Relaxed structures from a DFT study of the reaction O-Co(iPr-amd)* + H2O → O-Co(OH)* + HiPr-amd (co-reactant's ligand exchange; following O-H* + Co(iPr-amd)2 → O-Co(iPr-amd)* + HiPr-amd; the grafted Co is bonded to one O and one OH of the surface; iPr-amd = N,N'-diisopropylacetamidinato) on α-cristobalite SiO2(101) with 4.9 single silanols per nm²

They can include metastable forms and reference structures, such as a clean host or a free molecule. Learned potentials proposed many of the starting structures, and made any amorphous part.

A slab (C8CoH34N2O65Si32, net moment 1 μB), relaxed in r2SCAN+rVV10 with the first 40 atoms held:
142
Lattice="12.8567 0 0 -2.0524 12.6918 0 0 0 27.5" pbc="T T F"
H 7.08 2.814 6
H 3.353 5.987 6
H -0.375 9.16 6
H 8.755 12.333 6
H 1.73 0.184 6.474
H 10.859 3.357 6.474
H 7.132 6.53 6.474
H 3.405 9.703 6.474
O 5.86 1.102 7.332
O 2.133 4.275 7.332
O 11.262 7.448 7.332
O 7.535 10.621 7.332
Si 6.589 2.542 7.355
Si 2.862 5.715 7.355
Si -0.866 8.888 7.355
Si 8.264 12.061 7.355
Si 2.254 0.294 7.843
O 9.266 0.518 7.774
Si 11.383 3.467 7.843
O 5.539 3.691 7.774
Si 7.656 6.64 7.843
O 1.812 6.864 7.774
Si 3.929 9.813 7.843
O 10.942 10.037 7.774
O 0 2.816 7.898
O 9.129 5.989 7.898
O 5.402 9.162 7.898
O 1.675 12.335 7.898
Si 5.232 0.017 8.345
O 2.383 1.84 8.29
Si 1.505 3.19 8.345
O 11.512 5.013 8.29
Si 10.634 6.363 8.345
O 7.785 8.186 8.29
Si 6.907 9.536 8.345
O 4.058 11.358 8.29
O 7.806 2.577 8.414
O 4.078 5.75 8.414
O 0.351 8.923 8.414
O 9.48 12.096 8.414
Si 9.104 1.72 8.846
Si 5.381 4.897 8.85
O 10.407 2.673 8.866
O 6.682 5.85 8.863
Si 1.649 8.068 8.86
O 2.957 9.016 8.861
Si 10.776 11.236 8.853
O -0.778 12.193 8.863
O 1.507 3.785 9.845
O 10.651 7.003 9.825
O 6.952 10.18 9.817
O 5.283 0.619 9.854
O 8.878 1.144 10.335
O 10.545 10.658 10.342
O 5.208 4.342 10.356
O 1.45 7.523 10.368
O 9.219 5.316 11.237
O 5.452 8.503 11.186
Si 6.243 9.913 11.229
O 1.665 11.658 11.157
Si 4.524 0.355 11.254
O -0.017 2.174 11.302
Si 0.834 3.553 11.292
Si 9.98 6.749 11.263
O 5.209 11.123 11.518
O 3.589 1.624 11.587
O -0.139 4.803 11.611
O 8.938 7.937 11.6
Si 9.346 1.33 11.87
Si 5.661 4.566 11.894
Si 1.901 7.757 11.912
Si 11.025 10.844 11.878
O 10.797 0.679 12.099
O -0.372 10.211 12.088
O 7.132 3.963 12.173
O 3.376 7.137 12.151
O 9.476 2.888 12.277
O 5.754 6.129 12.293
O 2.009 9.311 12.315
O -1.724 12.409 12.272
Si 12.335 1.085 12.402
O 1.996 3.532 12.417
Si 8.692 4.294 12.384
O 11.134 6.774 12.396
Si 4.922 7.509 12.361
O 7.375 9.93 12.382
Si 1.15 10.696 12.398
O 5.625 0.26 12.495
Si 8.699 9.068 12.739
Si 5.008 12.172 12.725
O 8.244 0.57 12.788
Si 3.365 2.736 12.756
O 4.604 3.772 12.813
Si -0.391 5.926 12.752
O 9.964 10.065 12.828
O 0.862 6.939 12.851
O 8.955 4.974 13.846
O 5.154 8.266 13.795
O 1.314 11.493 13.757
O 12.535 1.732 13.875
H 9.878 4.971 14.14
H 6.061 8.236 14.136
H 4.841 10.412 14.099
O 4.855 11.381 14.137
O 3.299 2.035 14.204
O -0.752 5.194 14.165
O 8.333 8.347 14.155
H 6.853 2.298 14.272
H -0.338 4.342 14.342
H 8.709 7.475 14.317
Co 2.689 12.673 14.447
H 0.225 1.203 14.489
H 2.521 1.488 14.473
H 0.015 12.261 14.569
O 1.603 0.23 15.152
C 6.772 2.195 15.358
H 8.484 0.875 15.512
N 5.808 1.116 15.546
H 8.882 2.6 15.53
H 5.256 3.73 15.499
H 6.923 4.334 15.547
H 2.211 0.268 15.913
C 8.167 1.851 15.879
C 6.257 3.536 15.882
H 3.405 10.107 16.038
H 1.09 10.819 16.349
N 2.188 12.528 16.296
C 5.264 0.662 16.647
H 8.204 1.837 16.97
H 6.223 3.563 16.973
C 3.029 10.303 17.042
C 1.855 11.277 16.985
H 2.72 9.352 17.481
H 3.851 10.702 17.642
C 5.642 1.001 18.055
H 6.421 1.755 18.087
H 0.422 12.234 18.312
C 1.223 11.493 18.361
H 6.004 0.113 18.577
H 4.769 1.367 18.597
H 0.793 10.554 18.717
H 1.95 11.825 19.102

A slab (C8CoH34N2O65Si32, net moment 1 μB), relaxed in r2SCAN+rVV10 with the first 40 atoms held:
142
Lattice="12.8567 0 0 -2.0524 12.6918 0 0 0 27.5" pbc="T T F"
H 7.08 2.814 6
H 3.353 5.987 6
H -0.375 9.16 6
H 8.755 12.333 6
H 1.73 0.184 6.474
H 10.859 3.357 6.474
H 7.132 6.53 6.474
H 3.405 9.703 6.474
O 5.86 1.102 7.332
O 2.133 4.275 7.332
O 11.262 7.448 7.332
O 7.535 10.621 7.332
Si 6.589 2.542 7.355
Si 2.862 5.715 7.355
Si -0.866 8.888 7.355
Si 8.264 12.061 7.355
Si 2.254 0.294 7.843
O 9.266 0.518 7.774
Si 11.383 3.467 7.843
O 5.539 3.691 7.774
Si 7.656 6.64 7.843
O 1.812 6.864 7.774
Si 3.929 9.813 7.843
O 10.942 10.037 7.774
O 0 2.816 7.898
O 9.129 5.989 7.898
O 5.402 9.162 7.898
O 1.675 12.335 7.898
Si 5.232 0.017 8.345
O 2.383 1.84 8.29
Si 1.505 3.19 8.345
O 11.512 5.013 8.29
Si 10.634 6.363 8.345
O 7.785 8.186 8.29
Si 6.907 9.536 8.345
O 4.058 11.358 8.29
O 7.806 2.577 8.414
O 4.078 5.75 8.414
O 0.351 8.923 8.414
O 9.48 12.096 8.414
Si 9.109 1.721 8.846
O 10.406 2.68 8.865
Si 5.376 4.887 8.853
O 6.676 5.848 8.865
Si 1.65 8.062 8.851
O 2.953 9.019 8.864
Si 10.786 11.238 8.862
O -0.777 12.202 8.86
O 5.218 0.686 9.823
O 1.504 3.891 9.784
O 10.658 7.012 9.821
O 6.882 10.176 9.833
O 8.942 1.13 10.341
O 5.197 4.264 10.337
O 1.465 7.449 10.334
O 10.648 10.678 10.374
O 0.099 2.214 11.223
Si 0.835 3.657 11.221
O 9.131 5.421 11.238
O 1.723 11.726 11.241
Si 4.535 0.455 11.268
Si 9.964 6.812 11.256
O 5.459 8.555 11.329
Si 6.252 9.967 11.302
O -0.221 4.835 11.549
O 8.984 8.053 11.569
O 3.528 1.654 11.675
O 5.238 11.168 11.689
Si 9.424 1.402 11.862
Si 5.658 4.497 11.873
Si 1.92 7.694 11.869
Si -1.732 10.915 11.915
O 10.888 0.806 12.161
O 9.539 2.98 12.172
O 7.135 3.909 12.166
O 5.787 6.077 12.163
O 3.389 7.071 12.154
O 2.052 9.257 12.191
O -0.273 10.322 12.236
O 2.034 3.767 12.288
O -1.654 12.491 12.26
O 5.725 0.483 12.388
Si 12.442 1.185 12.377
Si 8.68 4.332 12.354
O 11.108 6.808 12.402
Si 4.941 7.427 12.371
O 7.44 10.013 12.395
Si 1.306 10.684 12.442
Si -0.422 5.936 12.723
Si 8.767 9.157 12.738
O 8.344 0.664 12.816
Si 3.267 2.833 12.769
O 0.855 6.922 12.821
O 10.041 10.142 12.848
Si 5.031 12.35 12.772
O 4.606 3.752 12.853
O -0.163 1.902 13.82
O 8.952 4.96 13.835
O 1.777 11.25 13.843
O 5.178 7.946 13.904
H 0.781 1.988 14.062
H 9.881 4.961 14.111
O -0.769 5.177 14.126
O 8.402 8.412 14.143
O 2.676 2.291 14.171
H -0.412 4.289 14.247
H 6.098 8.074 14.177
H 6.957 2.462 14.334
O 4.699 11.854 14.278
H 8.873 7.6 14.354
Co 4.829 0.021 14.577
H 4.415 10.912 14.609
H 2.804 10.024 14.707
H 3.077 1.616 14.787
H 4.002 8.988 14.767
O 3.638 9.793 15.174
H 5.465 4.228 15.337
C 6.696 2.443 15.396
H -0.378 11.583 15.431
N 5.52 1.583 15.459
H 7.204 4.528 15.464
H 8.094 0.846 15.825
C 6.391 3.886 15.802
H 8.779 2.475 15.949
N 3.683 0.592 16.037
C 7.894 1.867 16.148
H 1.004 1.178 16.314
H 0.883 10.669 16.252
C 4.671 1.434 16.448
C 0.096 11.407 16.399
H 6.304 4 16.883
C 2.706 0.012 16.961
H -0.649 11.001 17.084
C 1.576 1.007 17.228
H 7.726 1.862 17.228
H 1.951 1.968 17.58
C 4.727 2.064 17.802
H 4.223 3.033 17.78
H 1.153 12.47 17.912
H 0.893 0.608 17.981
H 5.754 2.226 18.119
H 4.221 1.444 18.54

A slab (C8CoH34N2O65Si32, net moment 3 μB), relaxed in r2SCAN+rVV10 with the first 40 atoms held:
142
Lattice="12.8567 0 0 -2.0524 12.6918 0 0 0 27.5" pbc="T T F"
H 7.08 2.814 6
H 3.353 5.987 6
H -0.375 9.16 6
H 8.755 12.333 6
H 1.73 0.184 6.474
H 10.859 3.357 6.474
H 7.132 6.53 6.474
H 3.405 9.703 6.474
O 5.86 1.102 7.332
O 2.133 4.275 7.332
O 11.262 7.448 7.332
O 7.535 10.621 7.332
Si 6.589 2.542 7.355
Si 2.862 5.715 7.355
Si -0.866 8.888 7.355
Si 8.264 12.061 7.355
Si 2.254 0.294 7.843
O 9.266 0.518 7.774
Si 11.383 3.467 7.843
O 5.539 3.691 7.774
Si 7.656 6.64 7.843
O 1.812 6.864 7.774
Si 3.929 9.813 7.843
O 10.942 10.037 7.774
O 0 2.816 7.898
O 9.129 5.989 7.898
O 5.402 9.162 7.898
O 1.675 12.335 7.898
Si 5.232 0.017 8.345
O 2.383 1.84 8.29
Si 1.505 3.19 8.345
O 11.512 5.013 8.29
Si 10.634 6.363 8.345
O 7.785 8.186 8.29
Si 6.907 9.536 8.345
O 4.058 11.358 8.29
O 7.806 2.577 8.414
O 4.078 5.75 8.414
O 0.351 8.923 8.414
O 9.48 12.096 8.414
Si 9.108 1.72 8.849
O 10.406 2.679 8.865
Si 5.375 4.886 8.853
O 6.676 5.848 8.865
Si 1.651 8.064 8.853
O 2.955 9.019 8.864
Si 10.784 11.238 8.86
O -0.776 12.2 8.861
O 5.215 0.694 9.815
O 1.512 3.885 9.788
O 10.664 7.01 9.821
O 6.886 10.172 9.835
O 8.94 1.133 10.345
O 5.191 4.263 10.337
O 1.469 7.473 10.347
O 10.631 10.675 10.368
O 0.119 2.19 11.218
Si 0.853 3.634 11.228
O 9.158 5.392 11.226
O 1.772 11.695 11.231
Si 4.565 0.436 11.269
Si 9.979 6.79 11.257
O 5.485 8.529 11.329
Si 6.268 9.947 11.306
O -0.202 4.81 11.564
O 8.989 8.02 11.582
O 3.538 1.61 11.702
O 5.249 11.138 11.706
Si 9.435 1.385 11.867
Si 5.664 4.477 11.87
Si 1.93 7.694 11.884
Si -1.73 10.897 11.904
O 10.904 0.789 12.143
O 7.146 3.893 12.139
O 9.549 2.96 12.195
O 5.79 6.054 12.18
O 3.401 7.069 12.153
O -0.264 10.301 12.18
O 2.052 3.73 12.296
Si 8.689 4.315 12.347
O 2.064 9.25 12.254
O -1.644 12.468 12.266
O 5.777 0.486 12.355
Si 12.456 1.165 12.373
O 11.125 6.787 12.401
Si 4.955 7.411 12.374
O 7.461 9.995 12.394
Si 1.301 10.682 12.435
Si -0.406 5.916 12.73
Si 8.782 9.133 12.743
O 8.376 0.63 12.829
Si 3.284 2.799 12.785
O 0.87 6.905 12.826
O 10.061 10.111 12.846
Si 5.048 12.334 12.776
O 4.622 3.719 12.853
O -0.158 1.883 13.817
O 8.944 4.964 13.823
O 1.706 11.305 13.835
O 5.194 7.936 13.905
H 0.782 1.955 14.072
H 9.868 4.954 14.115
O -0.753 5.166 14.137
O 2.691 2.264 14.19
H 6.115 8.058 14.179
O 8.413 8.396 14.152
H 6.856 2.577 14.293
H -0.405 4.273 14.256
O 4.718 11.822 14.284
H 8.867 7.572 14.354
H 4.442 10.882 14.574
H 2.777 9.916 14.694
Co 2.761 12.648 14.706
H 4.009 8.939 14.777
H 3.084 1.637 14.852
O 3.613 9.74 15.165
H 5.346 4.317 15.344
H 7.079 4.672 15.346
C 6.633 2.57 15.363
N 5.496 1.661 15.473
H 8.102 1.024 15.748
H -0.402 11.714 15.72
H 8.736 2.675 15.828
C 6.311 4.014 15.753
C 7.88 2.041 16.071
N 3.678 0.672 16.217
H 1.042 1.385 16.474
C 4.681 1.529 16.508
H 0.851 10.823 16.58
C 0.069 11.575 16.696
H 6.293 4.159 16.834
C 2.702 0.2 17.191
H 7.763 2.041 17.157
C 1.594 1.231 17.404
H -0.679 11.2 17.396
H 1.993 2.195 17.726
C 4.816 2.209 17.835
H 4.311 3.176 17.8
H 5.857 2.384 18.089
H 3.197 0.012 18.155
H 0.888 0.884 18.161
H 4.349 1.618 18.622

A slab (C8CoH34N2O65Si32, net moment 3 μB), relaxed in r2SCAN+rVV10 with the first 40 atoms held:
142
Lattice="12.8567 0 0 -2.0524 12.6918 0 0 0 27.5" pbc="T T F"
H 7.08 2.814 6
H 3.353 5.987 6
H -0.375 9.16 6
H 8.755 12.333 6
H 1.73 0.184 6.474
H 10.859 3.357 6.474
H 7.132 6.53 6.474
H 3.405 9.703 6.474
O 5.86 1.102 7.332
O 2.133 4.275 7.332
O 11.262 7.448 7.332
O 7.535 10.621 7.332
Si 6.589 2.542 7.355
Si 2.862 5.715 7.355
Si -0.866 8.888 7.355
Si 8.264 12.061 7.355
Si 2.254 0.294 7.843
O 9.266 0.518 7.774
Si 11.383 3.467 7.843
O 5.539 3.691 7.774
Si 7.656 6.64 7.843
O 1.812 6.864 7.774
Si 3.929 9.813 7.843
O 10.942 10.037 7.774
O 0 2.816 7.898
O 9.129 5.989 7.898
O 5.402 9.162 7.898
O 1.675 12.335 7.898
Si 5.232 0.017 8.345
O 2.383 1.84 8.29
Si 1.505 3.19 8.345
O 11.512 5.013 8.29
Si 10.634 6.363 8.345
O 7.785 8.186 8.29
Si 6.907 9.536 8.345
O 4.058 11.358 8.29
O 7.806 2.577 8.414
O 4.078 5.75 8.414
O 0.351 8.923 8.414
O 9.48 12.096 8.414
Si 9.101 1.718 8.848
Si 5.382 4.897 8.847
O 10.407 2.67 8.867
O 6.682 5.853 8.862
Si 1.649 8.066 8.857
O 2.955 9.018 8.862
Si 10.778 11.236 8.855
O -0.777 12.193 8.863
O 5.223 0.648 9.837
O 1.536 3.788 9.845
O 10.656 6.998 9.827
O 6.963 10.188 9.815
O 8.851 1.143 10.337
O 10.574 10.645 10.343
O 5.226 4.344 10.354
O 1.459 7.5 10.359
O 5.48 8.493 11.165
Si 6.274 9.899 11.231
Si 4.547 0.403 11.283
O 0.044 2.157 11.284
Si 0.869 3.547 11.295
O 9.261 5.29 11.251
Si 10.008 6.73 11.274
O 1.708 11.689 11.265
O -0.127 4.785 11.603
O 8.961 7.91 11.623
O 5.228 11.089 11.553
O 3.596 1.639 11.686
Si 9.384 1.301 11.856
Si 5.698 4.576 11.884
Si 1.931 7.724 11.896
Si 11.064 10.838 11.878
O 10.844 0.657 11.997
O 3.412 7.108 12.123
O -0.332 10.211 12.107
O 7.159 3.95 12.166
O 9.497 2.852 12.286
O 5.814 6.14 12.28
Si 4.952 7.501 12.34
O 2.049 9.279 12.285
O -1.688 12.4 12.264
O 5.746 0.385 12.395
Si 12.364 1.076 12.377
O 2.01 3.555 12.444
Si 8.723 4.265 12.39
O 11.17 6.765 12.398
O 7.406 9.913 12.382
Si 1.196 10.661 12.443
Si 8.735 9.058 12.747
Si 5.021 12.213 12.681
O 8.345 0.493 12.818
Si 3.384 2.788 12.82
O 4.628 3.824 12.815
Si -0.361 5.902 12.751
O 0.901 6.908 12.846
O 10.002 10.051 12.824
O 5.176 8.273 13.771
O 12.484 1.71 13.854
O 8.979 4.934 13.857
O 1.392 11.33 13.87
H 6.078 8.217 14.12
H 4.842 10.466 14.111
O 4.673 11.424 14.105
H 6.463 2.28 14.236
H 9.901 4.928 14.155
O -0.718 5.168 14.163
O 8.363 8.362 14.174
O 3.244 2.2 14.315
H -0.328 4.3 14.321
H 8.764 7.508 14.365
H 0.209 1.172 14.462
H 4.07 1.879 14.81
H -0.243 12.299 14.782
Co 2.811 12.074 14.866
H 2.08 1.074 15.025
O 1.434 0.375 15.244
C 6.43 2.238 15.329
H 6.789 4.359 15.319
H 8.577 2.455 15.382
H 8.034 0.778 15.485
H 5.085 3.939 15.533
N 5.379 1.24 15.604
C 7.814 1.796 15.803
C 6.104 3.658 15.801
H 1.152 9.973 16.697
C 5.068 0.785 16.845
N 2.476 12.277 16.808
H 7.907 1.842 16.89
H 6.226 3.772 16.879
H 0.001 11.274 17.024
C 0.793 10.667 17.461
H 3.45 10.014 17.874
C 1.937 11.549 17.944
C 5.262 1.573 18.104
H 4.604 2.445 18.089
H 6.283 1.942 18.176
H 0.381 10.087 18.288
C 3.038 10.719 18.6
H 1.535 12.257 18.679
H 5.043 0.98 18.988
H 3.855 11.351 18.955
H 2.645 10.15 19.445

A slab (C8CoH32N2O64Si32, net moment 1 μB), relaxed in r2SCAN+rVV10 with the first 40 atoms held:
139
Lattice="12.8567 0 0 -2.0524 12.6918 0 0 0 27.5" pbc="T T F"
H 7.08 2.814 6
H 3.353 5.987 6
H -0.375 9.16 6
H 8.755 12.333 6
H 1.73 0.184 6.474
H 10.859 3.357 6.474
H 7.132 6.53 6.474
H 3.405 9.703 6.474
O 5.86 1.102 7.332
O 2.133 4.275 7.332
O 11.262 7.448 7.332
O 7.535 10.621 7.332
Si 6.589 2.542 7.355
Si 2.862 5.715 7.355
Si -0.866 8.888 7.355
Si 8.264 12.061 7.355
Si 2.254 0.294 7.843
O 9.266 0.518 7.774
Si 11.383 3.467 7.843
O 5.539 3.691 7.774
Si 7.656 6.64 7.843
O 1.812 6.864 7.774
Si 3.929 9.813 7.843
O 10.942 10.037 7.774
O 0 2.816 7.898
O 9.129 5.989 7.898
O 5.402 9.162 7.898
O 1.675 12.335 7.898
Si 5.232 0.017 8.345
O 2.383 1.84 8.29
Si 1.505 3.19 8.345
O 11.512 5.013 8.29
Si 10.634 6.363 8.345
O 7.785 8.186 8.29
Si 6.907 9.536 8.345
O 4.058 11.358 8.29
O 7.806 2.577 8.414
O 4.078 5.75 8.414
O 0.351 8.923 8.414
O 9.48 12.096 8.414
Si 9.109 1.721 8.846
O 10.407 2.679 8.866
Si 5.376 4.892 8.86
O 6.681 5.845 8.864
Si 1.648 8.063 8.854
O 2.955 9.016 8.863
Si 10.78 11.237 8.857
O -0.778 12.197 8.861
O 5.237 0.661 9.842
O 1.506 3.856 9.804
O 10.654 7.005 9.823
O 6.943 10.163 9.828
O 8.932 1.136 10.342
O 1.443 7.472 10.341
O 5.19 4.336 10.372
O 10.583 10.666 10.354
O 1.691 11.652 11.142
O 0.08 2.167 11.229
Si 0.841 3.599 11.241
O 9.178 5.348 11.224
O 5.495 8.459 11.223
Si 4.519 0.364 11.261
Si 9.973 6.764 11.258
Si 6.27 9.879 11.257
O -0.199 4.788 11.581
O 8.958 7.972 11.593
O 5.227 11.076 11.576
O 3.553 1.574 11.72
Si 9.398 1.358 11.874
Si 5.636 4.523 11.921
Si 1.905 7.705 11.878
Si 11.074 10.866 11.89
O 3.379 7.085 12.118
O -0.327 10.238 12.13
O 10.865 0.769 12.168
O 7.122 3.939 12.174
O 2.032 9.262 12.237
O 9.482 2.922 12.255
O 2.033 3.661 12.32
O 5.736 6.079 12.342
O -1.681 12.436 12.262
O 5.687 0.286 12.432
Si 12.425 1.135 12.383
Si 8.675 4.313 12.37
O 11.12 6.772 12.398
Si 4.915 7.468 12.38
O 7.407 9.934 12.402
Si 1.224 10.669 12.387
Si -0.409 5.908 12.735
Si 5.049 12.199 12.711
O 8.311 0.563 12.783
Si 3.285 2.759 12.808
O 0.86 6.901 12.825
Si 8.744 9.088 12.752
O 10.002 10.093 12.834
O 4.607 3.701 12.863
O -0.184 1.84 13.83
O 8.955 4.991 13.829
O 5.102 8.222 13.818
O 1.535 11.389 13.752
H 0.748 1.875 14.114
H 9.883 4.984 14.11
O -0.765 5.168 14.146
O 2.731 2.231 14.233
H 7.013 2.369 14.227
H 6.002 8.219 14.172
O 8.406 8.358 14.168
H 4.685 10.573 14.215
O 4.815 11.532 14.187
H -0.394 4.289 14.287
H 8.778 7.481 14.314
Co 2.73 12.684 14.387
H 3.153 1.575 14.844
C 6.804 2.303 15.298
H 5.514 4.042 15.297
H -0.343 11.681 15.342
N 5.669 1.39 15.385
H 7.238 4.404 15.471
H 8.286 0.754 15.626
H 8.916 2.405 15.725
C 6.444 3.715 15.762
N 3.866 0.389 16.023
C 8.065 1.765 15.971
H 1.721 10.372 16.136
H 1.181 0.41 16.262
C -0.394 12.123 16.338
C 4.92 1.131 16.436
H 6.329 3.777 16.845
C 1.012 12.247 16.911
H -1.015 11.489 16.974
H 7.967 1.742 17.059
C 1.663 10.88 17.101
H 2.675 10.976 17.501
H 1.079 10.264 17.788
H 2.999 0.058 17.886
C 5.132 1.528 17.861
H 6.055 2.08 17.994
H 4.297 2.139 18.21
H 5.167 0.636 18.49

A slab (C8CoH32N2O64Si32, net moment 3 μB), relaxed in r2SCAN+rVV10 with the first 40 atoms held:
139
Lattice="12.8567 0 0 -2.0524 12.6918 0 0 0 27.5" pbc="T T F"
H 7.08 2.814 6
H 3.353 5.987 6
H -0.375 9.16 6
H 8.755 12.333 6
H 1.73 0.184 6.474
H 10.859 3.357 6.474
H 7.132 6.53 6.474
H 3.405 9.703 6.474
O 5.86 1.102 7.332
O 2.133 4.275 7.332
O 11.262 7.448 7.332
O 7.535 10.621 7.332
Si 6.589 2.542 7.355
Si 2.862 5.715 7.355
Si -0.866 8.888 7.355
Si 8.264 12.061 7.355
Si 2.254 0.294 7.843
O 9.266 0.518 7.774
Si 11.383 3.467 7.843
O 5.539 3.691 7.774
Si 7.656 6.64 7.843
O 1.812 6.864 7.774
Si 3.929 9.813 7.843
O 10.942 10.037 7.774
O 0 2.816 7.898
O 9.129 5.989 7.898
O 5.402 9.162 7.898
O 1.675 12.335 7.898
Si 5.232 0.017 8.345
O 2.383 1.84 8.29
Si 1.505 3.19 8.345
O 11.512 5.013 8.29
Si 10.634 6.363 8.345
O 7.785 8.186 8.29
Si 6.907 9.536 8.345
O 4.058 11.358 8.29
O 7.806 2.577 8.414
O 4.078 5.75 8.414
O 0.351 8.923 8.414
O 9.48 12.096 8.414
Si 5.38 4.897 8.848
Si 9.105 1.718 8.855
O 10.407 2.673 8.866
O 6.682 5.851 8.863
Si 1.649 8.063 8.852
O 2.953 9.018 8.863
Si 10.778 11.236 8.854
O -0.778 12.194 8.863
O 5.234 0.671 9.826
O 1.525 3.802 9.838
O 10.66 7.004 9.823
O 6.935 10.189 9.819
O 1.456 7.449 10.332
O 10.564 10.656 10.345
O 8.912 1.148 10.36
O 5.206 4.342 10.353
O 9.233 5.307 11.226
O 5.475 8.503 11.196
O 1.714 11.696 11.198
Si 4.543 0.414 11.265
O 0.051 2.145 11.263
Si 0.852 3.555 11.28
Si 9.995 6.739 11.261
Si 6.268 9.911 11.252
O -0.159 4.776 11.603
O 8.955 7.927 11.601
O 5.231 11.099 11.611
O 3.572 1.638 11.666
Si 9.386 1.336 11.899
Si 5.672 4.568 11.885
Si 1.931 7.699 11.862
Si 11.077 10.832 11.874
O 3.406 7.081 12.116
O -0.315 10.21 12.065
O 10.851 0.723 12.153
O 7.139 3.952 12.152
O 2.063 9.263 12.181
O 9.484 2.895 12.306
O 5.8 6.13 12.284
O -1.682 12.397 12.27
O 5.732 0.415 12.385
Si 12.406 1.085 12.391
O 1.988 3.564 12.43
Si 8.693 4.299 12.382
O 11.151 6.767 12.391
Si 4.939 7.493 12.353
O 7.422 9.927 12.385
Si 1.226 10.648 12.369
Si -0.377 5.911 12.74
Si 8.744 9.06 12.741
Si 4.999 12.246 12.715
O 8.327 0.531 12.838
Si 3.354 2.778 12.807
O 4.599 3.811 12.816
O 0.889 6.909 12.823
O 10.02 10.045 12.826
O 8.947 5.012 13.83
O 5.147 8.242 13.796
O 1.478 11.277 13.788
O -0.228 1.749 13.865
H 9.866 4.992 14.136
H 6.049 8.201 14.144
H 0.651 1.632 14.248
O -0.729 5.196 14.165
O 8.388 8.34 14.161
H 4.794 10.559 14.195
O 4.633 11.515 14.163
O 3.102 2.168 14.28
H -0.319 4.341 14.338
H 8.718 7.443 14.287
H 6.863 2.182 14.371
H 3.851 1.877 14.852
H 5.806 3.477 14.934
Co 2.672 12.106 14.943
C 6.616 2.811 15.229
H 7.491 3.419 15.461
H -0.709 12.008 15.473
H 0.572 9.859 15.931
H 7.772 0.485 16.128
N 5.108 1.075 16.052
C 6.218 1.956 16.417
C -0.767 12.184 16.55
H 1.243 0.571 16.722
N 1.662 12.165 16.664
C 7.401 1.134 16.925
H -1.689 11.737 16.928
C 4.265 0.616 17.007
C 0.516 10.068 17.002
H 8.218 1.783 17.248
H 5.893 2.629 17.222
C 0.462 11.573 17.224
H -0.376 9.586 17.405
H 1.393 9.635 17.484
H 7.11 0.501 17.767
H 3.789 2.401 18.084
C 4.002 1.35 18.286
H 0.412 11.764 18.305
H 3.167 0.917 18.83
H 4.885 1.316 18.929

A slab (C8CoH32N2O64Si32, net moment 3 μB), relaxed in r2SCAN+rVV10 with the first 40 atoms held:
139
Lattice="12.8567 0 0 -2.0524 12.6918 0 0 0 27.5" pbc="T T F"
H 7.08 2.814 6
H 3.353 5.987 6
H -0.375 9.16 6
H 8.755 12.333 6
H 1.73 0.184 6.474
H 10.859 3.357 6.474
H 7.132 6.53 6.474
H 3.405 9.703 6.474
O 5.86 1.102 7.332
O 2.133 4.275 7.332
O 11.262 7.448 7.332
O 7.535 10.621 7.332
Si 6.589 2.542 7.355
Si 2.862 5.715 7.355
Si -0.866 8.888 7.355
Si 8.264 12.061 7.355
Si 2.254 0.294 7.843
O 9.266 0.518 7.774
Si 11.383 3.467 7.843
O 5.539 3.691 7.774
Si 7.656 6.64 7.843
O 1.812 6.864 7.774
Si 3.929 9.813 7.843
O 10.942 10.037 7.774
O 0 2.816 7.898
O 9.129 5.989 7.898
O 5.402 9.162 7.898
O 1.675 12.335 7.898
Si 5.232 0.017 8.345
O 2.383 1.84 8.29
Si 1.505 3.19 8.345
O 11.512 5.013 8.29
Si 10.634 6.363 8.345
O 7.785 8.186 8.29
Si 6.907 9.536 8.345
O 4.058 11.358 8.29
O 7.806 2.577 8.414
O 4.078 5.75 8.414
O 0.351 8.923 8.414
O 9.48 12.096 8.414
Si 9.107 1.719 8.853
O 10.406 2.676 8.866
Si 5.38 4.896 8.851
O 6.682 5.851 8.862
Si 1.649 8.064 8.853
O 2.953 9.018 8.862
Si 10.78 11.236 8.855
O -0.778 12.195 8.862
O 5.222 0.66 9.829
O 1.52 3.822 9.828
O 10.648 7 9.826
O 6.94 10.188 9.818
O 1.457 7.463 10.338
O 10.578 10.653 10.346
O 8.922 1.144 10.356
O 5.211 4.345 10.36
O 0.037 2.176 11.249
O 5.457 8.521 11.2
Si 6.255 9.927 11.245
Si 4.53 0.431 11.272
Si 0.835 3.587 11.265
O 9.19 5.345 11.256
Si 9.975 6.764 11.267
O 1.691 11.719 11.258
O 3.569 1.672 11.644
O -0.178 4.807 11.582
O 8.954 7.971 11.597
O 5.224 11.13 11.573
Si 9.39 1.353 11.893
Si 5.658 4.577 11.898
Si 1.92 7.717 11.872
Si 11.074 10.856 11.879
O 3.394 7.099 12.131
O -0.327 10.227 12.114
O 10.855 0.75 12.171
O 7.119 3.955 12.193
O 2.049 9.279 12.2
O -1.678 12.428 12.237
O 9.478 2.916 12.279
O 5.787 6.143 12.282
O 5.73 0.438 12.382
Si 12.413 1.114 12.384
O 1.974 3.605 12.409
Si 8.675 4.31 12.398
O 11.13 6.786 12.399
Si 4.929 7.508 12.358
O 7.397 9.952 12.388
Si 1.214 10.661 12.427
Si -0.395 5.927 12.734
Si 8.73 9.099 12.741
Si 5.001 12.267 12.689
O 8.325 0.553 12.827
Si 3.326 2.798 12.794
O 4.582 3.823 12.829
O 0.873 6.924 12.825
O 9.996 10.094 12.828
O 5.148 8.258 13.8
O -0.194 1.775 13.854
O 8.934 4.979 13.866
O 1.474 11.263 13.859
H 6.051 8.213 14.144
H 4.818 10.551 14.15
O 4.654 11.508 14.128
H 0.707 1.699 14.199
H 9.858 4.973 14.158
O -0.745 5.197 14.151
O 8.369 8.381 14.16
O 3.044 2.169 14.25
H 6.316 2.346 14.281
H -0.32 4.35 14.326
H 8.764 7.52 14.333
H 3.816 1.836 14.789
Co 2.752 12.12 14.899
C 6.268 2.309 15.374
H 6.563 4.441 15.352
H 7.92 0.906 15.527
H 8.405 2.605 15.471
H 4.871 3.97 15.549
N 5.248 1.283 15.641
C 5.895 3.722 15.832
C 7.66 1.91 15.864
H 0.786 10.169 16.607
N 2.289 12.341 16.819
C 4.895 0.844 16.871
H 6 3.848 16.911
H 7.731 1.932 16.954
H -0.258 11.542 16.962
C 0.474 10.859 17.394
H 3.063 9.974 17.803
C 1.682 11.624 17.922
C 5.065 1.629 18.137
H 6.06 2.063 18.194
H 4.351 2.456 18.151
H -0.003 10.289 18.193
C 2.701 10.679 18.555
H 1.334 12.335 18.683
H 3.561 11.228 18.944
H 4.902 1.011 19.017
H 2.252 10.11 19.372
